First-principles data

Q: What does r²SCAN give for the (010) surface of Ba5Bi2O2 in C2/m (8.3 Å film)?
A: The surface formation energy is 0.48 J/m^2.